With r²SCAN+rVV10, we obtain for Sr₂ZrPbO₆ in P2₁/c, #14 (remark: doubtful: it includes the strain energy of another functional's geometry) a formation energy per atom of -2.88 eV per atom. With PBEsol, we obtain for KNbSe₂ in P6₃/mmc, #194 a shear modulus (VRH average) of 40.97 GPa, an aggregate Young's modulus Y (VRH) of 101.3 GPa, an elastic tensor component C11 of 118.1 GPa, an elastic tensor component C12 of 39.99 GPa and an elastic tensor component C13 of 31.99 GPa. Calculations on URuGa5 in P4/mmm with PBEsol yield an average volume per atom of 17.5 A^3/atom. With r2SCAN, we obtain for B2 TiRu in Pm3̄m, #221 a density of electronic states g(E) within roughly 0.2 eV on either side of the Fermi level of 0.234 states/eV per atom, a mean Fermi velocity ⟨vF⟩ of 6.988 10⁵ m/s, a shear modulus (VRH average) of 119.1 GPa, an aggregate Young's modulus Y (VRH) of 304.8 GPa, an elastic tensor component C11 of 456.7 GPa and an elastic tensor component C12 of 116.8 GPa. With sX-LDA, we obtain for AlPO4 in Cmcm a calculated minimum direct band gap of 7.174 eV. With LDA, we obtain for ordered NbMnNiAl₀.₇₅Ga₀.₂₅ in P4̄3m, #215 a formation energy per atom of -0.26 eV per atom. Calculations on Ta₃W₃Ti₂ in Immm, #71 (P = 4 GPa) with r²SCAN+D3(BJ)-ATM yield a density of electronic states g(E) within roughly 0.2 eV on either side of the Fermi level of 0.986 states/eV per atom. Calculations on ScTiCu₂ in P4/mmm, #123 with PET-OMat-S (machine-learned potential) yield a shear modulus (VRH average) of 36.52 GPa, an aggregate Young's modulus Y (VRH) of 97.79 GPa, an elastic tensor component C11 of 126.5 GPa, an elastic tensor component C12 of 90.81 GPa, an elastic tensor component C13 of 83.42 GPa and an elastic tensor component C33 of 142.3 GPa. Calculations on ZnAc₂O₄ in I4/mmm, #139 with HSE06+BSE yield an electron–hole binding energy of the lowest direct excitonic state of 0.364 eV and a n(589 nm) with excitonic effects of 2.102. With r2SCAN, we obtain for SrNi₃B in Imma, #74 an average volume per atom of 14.6 A^3/atom. With r²SCAN-L, we obtain for ordered Mg₀.₂₅Hg₀.₇₅Se₀.₇₅Te₀.₂₅ in Amm2, #38 a formation energy per atom of -0.43 eV per atom. With r2SCAN, we obtain for Co₂PdFe₄ in I4mm, #107 ((110)-plane biaxial strain: -1.6%) a density of electronic states g(E) within roughly 0.2 eV on either side of the Fermi level of 0.491 states/eV per atom, a spin polarization P close to the Fermi level of -51.43 %, a maximum atom-resolved spin moment of 3.096 μ_B, an energy relative to the unstrained structure of 6.436 meV/atom and a mean in-plane stress (negative in compression) of -5.725 GPa. Calculations on AlB₄N₂P₃ in R3m, #160 with rev-vdW-DF2 yield a density of electronic states g(E) within roughly 0.2 eV on either side of the Fermi level of 0.133 states/eV per atom. Calculations on W4Se5Te3 in P3m1 with vdW-DF2 yield a calculated energy gap of 0.00 eV. Calculations on Hf2ZrSiSe8 in P-42m with SevenNet-0 (machine-learned potential) yield an elastic tensor component C44 of 16.68 GPa, a Poisson's ratio (Hill) of 0.403, a longitudinal sound velocity vl (polycrystalline) of 4.158 km/s, a S-wave velocity of the polycrystalline material of 1.676 km/s and an elastic Debye temperature θD of 198.8 K. Calculations on 1T-Nb₂CS₂ in P3̄m1, #164 with LDA yield a calculated energy gap of 0.00 eV. As measured, Nb2CS2 (MXene) has a band gap of 0 eV (a metal, no gap). Calculations on V3Ru2Fe2 in C2/m (spins 120° spiral) with r2SCAN yield a net magnetization of 0.00 Bohr magnetons per atom. With PBEsol+SOC, we obtain for Pu2Ir in P-62m a net magnetization of 3.33 Bohr magnetons per atom. Calculations on Mg4La4BiAs3O2 in Amm2 (on the lattice of Mg4La4BiSb3O2) with HSE06 yield a calculated energy gap of 0.00 eV. Calculations on Mg₂Pb₃S₃Se₂ in R3̄m, #166 with PET-OMat-S (machine-learned potential) yield a shear modulus (VRH average) of 30.41 GPa, an aggregate Young's modulus Y (VRH) of 77.12 GPa, an elastic tensor component C11 of 87.19 GPa, an elastic tensor component C12 of 36.14 GPa, an elastic tensor component C13 of 38.29 GPa and an elastic tensor component C33 of 99.95 GPa. With SevenNet-l3i5+D3(BJ) (machine-learned potential), we obtain for NiHgF₆ in R3̄, #148 (remark: without LO-TO splitting) a highest Γ-point phonon frequency of 502 cm⁻¹. Calculations on SrHOF in P6₃mc, #186 (shear strain of +1.5% between the [11̄00] and [112̄0] directions) with r2SCAN yield an energy relative to the unstrained structure of 0.183 meV/atom and a τ_shear of 0.300 GPa. With AM05, we obtain for Ca₂CoRh₃ in R3̄m, #166 (remark: doubtful: it includes the strain energy of another functional's geometry) a formation energy per atom of -0.22 eV per atom. Calculations on β-MoSi2 in P6222 (+3% uniaxial strain along [0001]) with PBEsol yield an energy relative to the unstrained structure of 12.76 meV/atom and a uniaxial tensile stress (negative in compression) of 10.02 GPa.